Simulation summary

surface-bound HCN on silicon-terminated Mo$_3$Si(110) was studied in detailed balance with unit sticking on optB88-vdW//rev-vdW-DF2 (remark: the same calculation in rev-vdW-DF2 missed its lab check on binding energies), where its log10 of the desorption rate constant in s⁻¹ (200 °C) equals 2.5, its log10 of the desorption rate constant in s⁻¹ (300 °C) equals 5.1 and its log10 of the desorption rate constant in s⁻¹ (400 °C) equals 6.9.
Within collision-limit rate theory on PW6B95-D3(BJ)//ωB97X-D3(BJ), the gas-phase protolysis Ir(acac)(cod) + CH3OH → Ir(CH3O)(cod) + Hacac (Hacac: acetylacetone (enol), acac: acetylacetonate, cod: 1,5-cyclooctadiene) (remark: the same calculation in ωB97M-V missed its lab check on rates; no saddle was found, and the real rate may be far lower) is found to have a log10 of an upper bound on the rate constant in cm³ molecule⁻¹ s⁻¹ (100 °C, high-pressure limit) of -28.0, a log10 of an upper bound on the rate constant in cm³ molecule⁻¹ s⁻¹ (200 °C, high-pressure limit) of -23.7, a log10 of an upper bound on the rate constant in cm³ molecule⁻¹ s⁻¹ (300 °C, high-pressure limit) of -20.8 and a log10 of an upper bound on the rate constant in cm³ molecule⁻¹ s⁻¹ (400 °C, high-pressure limit) of -18.8.
the Langmuir–Hinshelwood step NH$_3$* + Cl* → NH$_2$* + HCl* on the (111) surface of Rh precovered with 4.0 Cl per nm² (surface cell area 1.01 nm²) was studied in RPBE//rev-vdW-DF2 (remark: not checked against measurements; an adsorbed state may be short-lived), where its reaction energy (each species adsorbed separately) equals 1.42 eV.
Ta on the Ga site in cubic GaAs (neutral charge state, spin moment 2 μ$_B$, defect density 1×10²⁰ cm⁻³) was studied in HSE06 (partly with r²SCAN force constants) + T-matrix and Boltzmann transport (remark: the same calculation in r2SCAN missed its lab check; leaves out scattering by the defect's spin or reorientation; from a small supercell, whose images affect the defect strongly), where its reduction of the lattice thermal conductivity at 300 K equals 42 % and its added thermal resistivity at 300 K equals 16 m K/kW.